Computed values

TiNiSi2 (No. 63) was studied in PBEsol, where its bulk modulus equals 159 GPa. Within r²SCAN, SnCdSSe (No. 10) (-2.4% equibiaxial strain in (001)) is found to have a strain energy per atom of 8.697 meV per atom and a mean in-plane normal stress in the tension-positive convention of -2.385 GPa. BaPtO3 (barium platinate) (No. 194) was studied in HSE06, where its calculated band gap equals 3.6 eV. Within HSE06, Rb3AuGe4 (No. 59) (same cell size and shape as Cs3AuGe4) is found to have a calculated band gap of 1.3 eV.